First-principles data

TaMnAu6 (C2/m) by PBEsol → longitudinal acoustic velocity (polycrystalline average) 3.682 km s⁻¹, S-wave velocity of the polycrystalline material 1.604 km s⁻¹, Debye temperature (elastic) 211.2 K
Au2Ge (Fm-3m), at the lattice parameters of Au2Si by PET-OMat-S (machine-learned potential) → longitudinal acoustic velocity (polycrystalline average) 3.695 km s⁻¹, S-wave velocity of the polycrystalline material 1.526 km s⁻¹, Debye temperature (elastic) 194.5 K
Ba2CaWO6 (Fm-3m) by MACE-MPA-0 (machine-learned potential) → longitudinal acoustic velocity (polycrystalline average) 5.429 km s⁻¹, S-wave velocity of the polycrystalline material 3.077 km s⁻¹, Debye temperature (elastic) 408.8 K
Cr3In (Pm-3n) by PBEsol (remark: doubtful: the cell is unstable against strain in DFT) → longitudinal acoustic velocity (polycrystalline average) 5.747 km s⁻¹, S-wave velocity of the polycrystalline material 2.523 km s⁻¹, Debye temperature (elastic) 358.6 K
Y2CrNiGe4 (Amm2) by PBEsol (remark: not the ground state) → longitudinal acoustic velocity (polycrystalline average) 4.447 km s⁻¹, S-wave velocity of the polycrystalline material 1.967 km s⁻¹, Debye temperature (elastic) 251.6 K
Mn15Co (Cmmm) by PBEsol (remark: doubtful) → longitudinal acoustic velocity (polycrystalline average) 5.119 km s⁻¹, S-wave velocity of the polycrystalline material 3.035 km s⁻¹, Debye temperature (elastic) 456.5 K
Ba2WInO6 (Fm-3m), at the lattice parameters of Ba2WAlO6 by PET-MAD-S 1.6 (machine-learned potential) → longitudinal acoustic velocity (polycrystalline average) 6.979 km s⁻¹, S-wave velocity of the polycrystalline material 3.717 km s⁻¹, Debye temperature (elastic) 534.0 K